Calculated properties

* monoclinic NbW2Mo3 (space group C2/m), (100) surface, 19.0 Å film: DFT (PBEsol) work function Φ 4.19 eV
* TiSnSe4 (space group C2/m), sheet, 2 layers: PBE+D3(BJ) cleavage energy Ecl 0.42 J/m²
* rhombohedral CdHgZn3S5 (space group R3m), (11-20) surface, 7.8 Å film: DFT (PBEsol) surface energy per unit area 0.34 J/m²
* cubic LuSc3S4 (space group Pm-3m): MACE-MPA-0 (machine-learned potential) cell volume per atom 18.2 Å³/atom